Simulation summary

[r²SCAN] Be4B (P4/nmm): density = 1.98 g/cm³, energy above competing phases = 16 meV/atom, cohesive energy = 4.29 eV/atom, states at Fermi level = 0.09 per eV per atom [measured: density = 1.94 g/cm³ (tetragonal, theoretical density)]
[r2SCAN+rVV10] Y2Re2I (P63/mmc): density = 8.66 g/cm³, cohesive energy = 5.77 eV/atom, states at Fermi level = 0.345 per eV per atom